| Formula | Space group | System | Method | Density of states within about 0.4 eV of the Fermi level [states/eV per atom] |
|---|---|---|---|---|
| Ca<sub>2</sub>SnBi<sub>4</sub> | I4/mmm | neutral Bi vacancy, 28-atom supercell | GGA-PBEsol | 0.481 |